Compound  Space group  Functional  Result
hexagonal Mn3Ge(20-21) surface  P63/mmc  DFT (r2SCAN)  surface energy 1.32 J/m²
ZnNi4O8  R-3m  hybrid DFT (HSE06)  net magnetic moment 0.00 μB per atom
Th2RuAl3  P63/mmc  DFT (r2SCAN)  formation energy -0.54 eV per atom
Rh3Ir2O7  P3  DFT (r2SCAN)  density 9.97 g/cm³; energy above competing phases 152 meV/atom; cohesive energy 4.92 eV/atom; states at Fermi level 0.21 per eV per atom